First-principles data

## narsarsukite (TiNa2Si4O11)
r2SCAN + SOC results
valence-band spin splitting Δ_v: 0.00 meV
coefficient α of the SOC-induced valence-band spin splitting: 0.00 eV Å
conduction-band spin splitting: 0.00 meV
spin-splitting parameter α of the conduction band: 0.00 eV Å